First-principles data

An F atom (bonded to W, and to Al of the surface; F-W 2.07 Å, F-surface Al 1.86 Å; one of 2 alike) of intact adsorbed WF6 on clean NiAl(110) (adsorbed at a surface density of 1.08 × 10¹⁴ per cm²) was studied in PBEsol ΔSCF on r2SCAN+rVV10 geometries (remark: its lab check passed, but had no case like this; partly dissociated, with a bond stretched by over 18%; may be in another magnetic state; at best metastable, as a reacted form is lower), where its core-level F 1s binding energy (from the Fermi level, calibrated to one measured line) equals 685.25 eV. Within HSE06 on r2SCAN geometries, an O atom (bonded to 2 In and 1 Ga; 3.56 Å from the defect) at interstitial H (charge -1; as H on metal; nearest metals In at 1.7 Å, Zn at 2.8 Å, Ga at 3.6 Å and Ga at 3.8 Å) in low-density amorphous InGaZnO4 (4.75 g/cm³) (remark: such values missed their lab check; a learned potential made the glass; usually not the lowest form at this charge) is found to have a quadrupole coupling C_Q of ¹⁷O of 5.35 MHz. the gas-phase dissociative electron attachment e⁻ + BCl(NMe2)2 → BCl(NMe2)⁻ + NMe2 was studied in B2GP-PLYP-D3(BJ)//ωB97X-D3(BJ) (remark: not checked against measurements), where its thermochemical threshold energy at 0 K equals 4.27 eV. antipolar orthorhombic ZrO2 (Pbca) with 12.5 cat.% La, 6.25 cat.% Ce and charge-compensating oxygen vacancies (3.12% of O sites) (relaxed lattice parameters and positions (zero stress), one Zr26La4Ce2O62 SQS, no configurational averaging) was studied in r2SCAN meta-GGA (remark: not checked against measurements; the antipolar phase is strongly distorted), where its shortest edge of the pseudocubic cell equals 5.180 Å, its middle edge of the pseudocubic cell equals 5.209 Å and its longest edge of the pseudocubic cell equals 5.301 Å. Within optB88-vdW//rev-vdW-DF2, the reaction Ni(dmap)2(g) + 2 SiH3Cl(g) → NiSi2(s) + CH3N(CH3)CH2C(CH3)O(g) + CH3CHCH2(g) + CH3NCH2(g) + 2 H2(g) + 2 HCl(g) + H2O(g) (dmap: 1-dimethylamino-2-propoxide) (remark: this method missed its lab check, putting depositions too far uphill) is found to have an electronic reaction energy of 2.09 eV, a reaction free energy with each gas at 1 bar (200 °C) of -2.13 eV, a reaction free energy with each gas at 1 bar (300 °C) of -2.92 eV and a reaction free energy with each gas at 1 bar (400 °C) of -3.72 eV. OOH* dissociation to OH* + O* at the (0001) surface of ruthenium was studied in r2SCAN+rVV10//rev-vdW-DF2 (remark: the same calculation in rev-vdW-DF2 missed its lab check; a bond is so stretched that an adsorbate may be little more than its pieces; the path may not begin at the reactant's pose; no saddle was found on the path), where its energy of the proposed path's top above the adsorbed reactant equals 0.00 eV. The etch step *PtCl2 + *Cl → PtCl3(g) (the Pt is an adatom, and takes Cl from the terrace) on (111) surface of platinum carrying 5.6 Cl per nm² on the terrace (1.07 nm² surface cell) was studied in transition-state theory on rev-vdW-DF2//r2SCAN+rVV10 (remark: not checked against measurements; its electronic state is in doubt; the products lie above the transition state), where its log10 of the rate constant of crossing the barrier in s⁻¹ (25 °C) equals 5.2, its log10 of the rate constant of crossing the barrier in s⁻¹ (250 °C) equals 8.3 and its log10 of the rate constant of crossing the barrier in s⁻¹ (600 °C) equals 9.9. Within transition-state theory on PBE0-D3(BJ), the gas-phase reaction RuF3 + SiH4 → RuHF2 + SiH3F (remark: not checked against measurements; the reactants first form a complex; oxidative addition wasn't searched; at the collision or kT/h limit) is found to have a log10 of the rate per molecule in s⁻¹ under 100 Pa of the co-reactant (200 °C) of 6.9.